DFT results

Fe₃O₅ (P2₁/c) (double counting: following, bands: pbesol, kelvin: 600) was studied in PBEsol+DMFT at 600 K, where its proportion of states on the magnetic ions at that gap's poorer edge equals 15 %.
HfUGd₂O₈ (R3̄m) was studied in DFT (r2SCAN) (remark: the magnetic order is undecided), where its net magnetization equals 0.00 μ_B/atom.
TaAg₂SbO₆ (C2/m) was studied in DFT (r2SCAN), where its K_0 equals 74 GPa.
MoGaYO₆ (P2₁2₁2₁) was studied in DFT (r2SCAN), where its volume per atom equals 11.5 Å^3/atom.
Within DFT (PBEsol), CrMg₂ThC₂N₂ (P6₃/mmc) is found to have a formation energy per atom of -0.46 eV per atom.
the Y₄SbO₄I(310) surface (C2/m) was studied in DFT (r2SCAN), where its E_surf equals 0.71 J m⁻².
Within r²SCAN+rVV10, Cu₃AsP (P3̄m1) is found to have a volume per atom of 14.8 Å^3/atom.
Au₃CuTeSe (R3m) was studied in HSE06+D3, where its calculated direct gap E_g^dir equals 2.13 eV, its calculated SOC-corrected band gap equals 1.84 eV, its theoretical density equals 9.76 g/cm3 and its energy above the convex hull of competing phases equals 245 meV/atom.